{"formula": "Sn2GeS2Se4", "case": "two-dimensional crystal", "xc": "HSE06", "calculated largest energy gap near the Fermi level [eV]": 1.194, "calculated electronic gap between occupied and empty levels [eV]": 1.194}